r2SCAN molecular dynamics gives the recoil ejection of Si from the surface of 2×1 reconstructed Si₀.₅Ge₀.₅(100) surface, each dimer atom bearing one H, with F substituted for H at a density of 6.5 per square nanometre (kick along the outward normal to the Si atom and not to its ligands, which has 3 Si-F and 1 Si-Ge bonds to the surface or its ligands and lies 0.98 Å below the highest atom, 1.22 nm² cell at 0 K) (remark: not checked against measurements; it's so stretched that it may come apart) an outward kinetic energy left to the SiF3 once it has escaped (estimated after a recoil of 20.31 eV) of 4.78 eV and an outward kinetic energy left to the SiF3 once it has escaped (estimated after a recoil of 25.56 eV) of 6.45 eV.